[PET-OMat-S (machine-learned potential)] trigonal Ge6S3Se2Te (space group P3m1): Hill-averaged shear modulus G_H = 20.76 GPa, Hill-averaged Young's modulus = 51.93 GPa, elastic constant C11 = 81.93 GPa, elastic constant C12 = 25.40 GPa, elastic constant C13 = 24.75 GPa, elastic constant C33 = 32.63 GPa